Simulation summary

According to the study of adsorption in HSE06 (starting from r2SCAN+rVV10's structures), the (100) facet of monoclinic Ag3F7In (Cm) has a CO adsorption energy (HSE06) of -0.42 eV.

At the the study of adsorption in HSE06 (starting from r2SCAN+rVV10's structures) level, the (010) facet of orthorhombic O3Sn2Sr (Pcca) shows a CO adsorption energy (HSE06) of -0.03 eV.